Simulation summary

compound  symmetry  case  functional  remark  result  experimental value
SrTa2S5O  Cm  -1% [001] uniaxial strain  GGA-PBEsol  without LO-TO splitting  top zone-centre optical mode 554 cm^-1  -
magnesium telluride (MgTe)  Fm-3m  P = 0.5 GPa  r²SCAN  without LO-TO splitting  top zone-centre optical mode 151 cm^-1  MgTe (phase not stated) at ambient pressure: zone-centre TO phonon 235 cm⁻¹ (300 K, Raman spectroscopy)
Ir2RhAl3  Cmmm  +1% biaxial strain in the (001) plane  PBEsol+SOC  -  density of states within about 0.2 eV of the Fermi energy 0.364 states/eV per atom  -
Al5As2Sb3  R-3m  -2% biaxial strain in the (11-20) plane  r²SCAN  without LO-TO splitting  top zone-centre optical mode 295 cm^-1  -